DFT results

According to DFT-HSE06, a near-interface Ga dangling bond (three N neighbours) with an extra F, Si₃N₄ on polar-face Al₀.₂₅Ga₀.₇₅N (in the Al₀.₂₅Ga₀.₇₅N layer, 0.6 Å from its metal-polar (0001) boundary with Si₃N₄ (interface 1)) (remark: one site in one model; shallow levels aren't counted; a lower structure may be missing; the passivant also bonds to other atoms; the carrier is trapped on other atoms nearby) has a stable charge with the Fermi level at the VBM of Al0.25Ga0.75N of 2 e and a stable charge with the Fermi level at the CBM of Al0.25Ga0.75N of 0.00 e.